Simulation summary

| Crystal | Symmetry | Method | Remark | Total magnetic moment per atom [μB/atom] |
|---|---|---|---|---|
| CsCl-type ZrOs | - | DFT (r2SCAN) | - | 0.00 |
| CaCdGe2O6 | No. 146 | hybrid DFT (HSE06) | - | 0.00 |
| LiAsCl6 | No. 148 | r2SCAN+rVV10 | - | 0.00 |
| Ba6WO6(O2)3 | No. 148 | DFT (r2SCAN) | - | 0.00 |
| TiCrH3 | No. 129 | DFT (r2SCAN) | - | 0.00 |
| RbKI3 | No. 8 | r2SCAN+rVV10 | - | 0.00 |
| ordered Ba0.5Sr0.5Mg2 | No. 186 | DFT (r2SCAN) | - | 0.00 |
| Tb2HgTl3 | No. 65 | DFT (r2SCAN) | 4f moments left out | 0.00 |